Calculated properties

formula, case, functional, height h of Ta above the top atoms of the bare surface [angstrom], off-site relaxation distance of tantalum [angstrom], Ta–N NN distance [angstrom], Ta–Ti NN distance [angstrom], partial charge on Ta from Bader analysis [e], maximum host-atom displacement [angstrom]
Ta-for-N substitution at one site 4.3 Å below the TiN(100) surface, Ta displaced from the lattice site after relaxation, rev-vdW-DF2, -4.69, 0.97, 2.19, 2.26, 0.05, 0.61